Q: What does r2SCAN+D3(BJ) give for HfTe2 (space group P63mc) (at 3 GPa)?
A: The atomic volume is 28.6 Å3/atom.

Task: estimate the HSE06 result for thortveitite-type In2Ge2O7 (under +3.6% shear between [100] and [010]).
Answer: computed Eg 3.88 eV
In the lab, unstrained In2Ge2O7 (C2/m) shows a band gap of 4.43 eV.

Task: estimate the mBEEF result for Zn2Ir2LaB (space group P4/mmm, tetragonal).
Answer: atomic volume 16.2 Å3/atom

Task: estimate the PET-OMat-S (machine-learned potential) result for InNbTa (space group I4mm, tetragonal).
Answer: bulk modulus B 136 GPa

Task: estimate the PBEsol result for Sn2YCd (space group P4/mmm, tetragonal) (remark: without LO-TO splitting).
Answer: highest phonon wavenumber at q = 0 (without LO–TO splitting) 174 1/cm

Q: What does PET-MAD-S 1.6 (machine-learned potential) give for TaTi2Mg (space group Cmmm, orthorhombic) (remark: doubtful: it relaxed to a cell whose proportions differ from the given one's by over 8%)?
A: The lowest ω_opt(Γ) (< 0 if imaginary) is 72.24 1/cm.

Task: estimate the SOGGA result for BaFe2C2 (space group I4/mmm) (+3% biaxial strain in the (001) plane, other dimensions held) (remark: without LO-TO splitting).
Answer: highest phonon wavenumber at q = 0 (without LO–TO splitting) 600 1/cm

Task: estimate the HSE06+D3 result for In2Mg2S2Se3 (space group P-3m1, trigonal).
Answer: atomic volume 24.4 Å3/atom